First-principles data

When BaBeSi (P6$_{3}$/mmc, #194) is calculated with r²SCAN+rVV10, the calculated density is 4.00 g/cc, the energy relative to the most stable decomposition products is 127 meV atom⁻¹, the cohesive energy is 3.89 eV/atom and the total DOS at the Fermi energy is 0.34 per eV per atom. When CaSc$_{2}$Se$_{4}$ (R$\bar{3}$m, #166) is calculated with HSE06+D3, the calculated E$_{gap}$ is 2.03 eV. We ran r2SCAN meta-GGA on the (101) surface of BaLa2O4 (Pnma) and found that its surface formation energy is 0.88 J/m2. We ran r2SCAN meta-GGA on Nb$_{3}$Cd (P4/nmm, #129) and found that its enthalpy of formation is 0.08 eV/atom. We ran r2SCAN meta-GGA on W$_{8}$MnAl (Cmmm, #65) and found that its enthalpy of formation is 0.01 eV/atom. When ZnIn2GeN4 (I-4) is calculated with r²SCAN+rVV10, the incompressibility is 164 GPa. When LiAg$_{3}$Mg$_{4}$Zn$_{4}$Al$_{4}$O$_{16}$ (P1, #1) is calculated with r2SCAN meta-GGA, the enthalpy of formation is -2.27 eV/atom. When Sc$_{2}$W$_{7}$ (I4/mmm, #139) is calculated with r²SCAN+rVV10, the modulus of rigidity is 99 GPa and the modulus of elasticity in tension is 250 GPa. We ran r²SCAN+rVV10 on NaSr$_{3}$Th$_{2}$Cu$_{5}$Si$_{5}$ (R3m, #160) and found that its enthalpy of formation is -0.46 eV/atom. When the RbWO$_{3}$ (310) surface (Pm$\bar{3}$m, #221) is calculated with r2SCAN meta-GGA, the WF is 3.02 eV. We ran r2SCAN meta-GGA on SrThCu$_{2}$Ge$_{2}$N$_{2}$ (P4mm, #99) and found that its cell volume per atom is 16.2 Å^3/atom. We ran r2SCAN meta-GGA on the La$_{3}$NiBi (100) surface (Pnma, #62) and found that its surface formation energy is 0.82 J/m2. We ran optB86b-vdW on BiGa$_{3}$O$_{6}$F$_{2}$ (Cmmm, #65) and found that its magnetic moment per atom is 0.00 Bohr magnetons per atom. We ran r2SCAN meta-GGA on Sr$_{6}$SnO$_{8}$ (Fm$\bar{3}$m, #225) and found that its modulus of rigidity is 55 GPa and its modulus of elasticity in tension is 139 GPa. When BiSc$_{3}$S$_{6}$ (R3, #146) is calculated with r2SCAN meta-GGA, the incompressibility is 80 GPa. We ran r²SCAN+rVV10 on ScHfP$_{2}$ (P4/nmm, #129) and found that its enthalpy of formation is -1.58 eV/atom. We ran r²SCANh on Ca2LaSbO6 (P21/c) and found that its optical permittivity ε$_{opt}$ is 3.64, its lowest Γ-point optical vibrational wavenumber is 51 cm^-1 and its highest phonon frequency at Γ with the non-analytical term correction is 717 cm^-1. When the (10-12) surface of Ba23ZnSb8(BO3)8 (P3m1) is calculated with r2SCAN meta-GGA (remark: may be polar), the surface formation energy is 0.65 J/m2. We ran r2SCAN meta-GGA on W$_{2}$Co$_{3}$Si (P6$_{3}$/mmc, #194) and found that its cell volume per atom is 11.8 Å^3/atom. When ordered Ge$_{0.125}$Si$_{0.875}$ (R$\bar{3}$m, #166) is calculated with the study of doping limits (r²SCAN+rVV10, against HSE06's band edges), the E$_{CBM}$ − E$_{pin}$ for n-type doping is -1.13 eV and the p-type pinning energy relative to the VBM is -1.42 eV. We ran r2SCAN meta-GGA on Sr$_{3}$Co$_{8}$Si$_{4}$ (I4/mmm, #139) and found that its enthalpy of formation is -0.29 eV/atom. When SrRu2Sn2 (I4/mmm) is calculated with r2SCAN meta-GGA, the enthalpy of formation is -0.27 eV/atom. When K$_{5}$As$_{4}$ (C2, #5) is calculated with r²SCAN+rVV10, the calculated density is 2.52 g/cc, the cohesive energy is 2.34 eV/atom and the total DOS at the Fermi energy is 0.087 per eV per atom. We ran r²SCAN+rVV10 on barium superoxide (Ba(O$_{2}$)$_{2}$) (R$\bar{3}$m, #166) and found that its average surface energy of the equilibrium crystal shape is 0.38 J/m2, its relative area of the most exposed facet family in the Wulff construction is 50 %, its flatness of the equilibrium crystal habit is 1.35, its particle elongation (Gibbs–Wulff construction) is 1, its degree of sphericity of the equilibrium crystal habit is 0.86 and its energy of formation of a 5 nm nanocrystal is -1.259 eV/atom.